Simulation summary

Task: estimate the DFT (r2SCAN) result for the 119Sn Mössbauer spectrum of orthorhombic SnRb2O2S (Cmcm).
Answer: tin isomer shift referenced to SnO2 or CaSnO3 0.62 mm/s, ΔEQ(Sn) 0.36 mm/s, Vzz at the Sn nucleus -4.36 ×10²¹ V/m² and electric field gradient asymmetry η at the tin nucleus 0.09

Q: What does r2SCAN shifted to the HSE06 gap give for TlSe-type InKS2?
A: The refractive index n (λ → ∞) is 2.17, the ε_inf is 4.71, the refractive index n (λ = 589 nm) is 2.27, the optical anisotropy Δn in the long-wavelength limit is 0.182, the 589 nm birefringence is 0.203 and the constringence is 15.

Task: estimate the DFT (r2SCAN) result for tetragonal Ga4CuPd3La2 (P-4m2).
Answer: density of states at the Fermi energy 0.63 per eV per atom

Task: estimate the DFT (r2SCAN) result for monoclinic CuNaF3 (P2_1/c).
Answer: band-gap shift per unit pressure -21.0 meV/GPa, calculated volumetric deformation potential of the energy gap 1.30 eV, calculated dE_g^dir/d ln V 1.33 eV, logarithmic volume derivative of the magnetic moment 0.08 and bulk modulus under hydrostatic loading 61.7 GPa

Q: What does DFT (r2SCAN) give for LiBaCu2P2 (P-3m1)?
A: The L* (CIELAB colour) is 58, the color coordinate a* is 4, the yellowness (b*) is -2 and the CIELAB chroma C* is 5.

Task: estimate the DFT (r2SCAN) result for hexagonal AlV2B6 (P6/mmm).
Answer: ε2^inter(3 eV) 14 and ε2^inter(5 eV) 8.4

Q: What does DFT (r2SCAN) give for hexagonal PdSc6Ge2 (P-62m)?
A: The size of the Ge NMR quadrupolar coupling CQ is 16.7 MHz and the maximum germanium nuclear quadrupole resonance (NQR) frequency is 2.79 MHz.

Task: estimate the r2SCAN+rVV10 result for rhombohedral InScTl2I6 (R3).
Answer: number of electrons in occupied 5p states per In atom 1.0, number of electrons in occupied 5p states per I atom 5.3 and mean energy of the filled iodine 5p states measured from the valence band edge -2.11 eV

Q: What does DFT (r2SCAN) give for tetragonal Ir2NiNb (P4/mmm)?
A: The Nb 4d projected DOS at the Fermi level (states/eV per Nb atom) is 0.18, the Ni 3d projected DOS at the Fermi level (states/eV per Ni atom) is 0.41 and the Ir 5d projected DOS at the Fermi level (states/eV per Ir atom) is 0.39.

Q: What does DFT (r2SCAN) give for cubic Rh3NdB (Pm-3m) (remark: metallic, and in good metals electrons carry most of the heat)?
A: The K/μ is 2.22, the longitudinal elastic wave velocity (vl) is 5.40 km/s, the shear wave velocity is 2.86 km/s, the average sound speed v_avg is 3.20 km/s, the θ_Debye is 385 K and the minimum phonon thermal conductivity is 1.0 W m-1 K-1.

Q: What does DFT (r2SCAN) give for monoclinic Au2NiMg8 (C2/m)?
A: The Ni 3d projected DOS at the Fermi level (states/eV per Ni atom) is 0.49 and the Au 5d projected DOS at the Fermi level (states/eV per Au atom) is 0.032.

Q: What does DFT (r2SCAN) give for Y5GaAl4 (P4/mmm)?
A: The reflectance at 450 nm is 60 %, the reflectance at 550 nm is 63 %, the reflectance at 633 nm is 62 % and the reflectance at 650 nm is 62 %.

Q: What does DFT (r2SCAN) give for Sc12MgFe6 (Im-3)?
A: The number of electrons in occupied 3d states per Sc atom is 1.9, the occupied Sc 3d band center relative to the Fermi level is -1.33 eV, the number of electrons in occupied 3d states per Fe atom is 6.9 and the occupied Fe 3d band center relative to the Fermi level is -2.28 eV.

Q: What does DFT (r2SCAN) give for orthorhombic GaSr2SbS5 (Cmc2_1)?
A: The energy above hull (E_hull) is 31 meV/atom, the cohesive energy is 4.07 eV atom⁻¹, the density ρ is 4.02 g/cm³ and the energy of formation including the spin-orbit interaction is -1.428 eV atom⁻¹.

Task: estimate the DFT (r2SCAN) result for CaPdSi2 (Immm).
Answer: Si–Si nearest-neighbor distance 2.28 Å, Pd–Si nearest-neighbor distance 2.43 Å and Ca–Si nearest-neighbor distance 2.96 Å

Task: estimate the DFT (r2SCAN) result for orthorhombic GaY3O6 (Cmc2_1).
Answer: Vzz at the Ga nucleus -4.66 ×10²¹ V/m², electric field gradient asymmetry η at the gallium nucleus 0.32, size of the Ga NMR quadrupolar coupling CQ 19.3 MHz and maximum gallium nuclear quadrupole resonance (NQR) frequency 9.80 MHz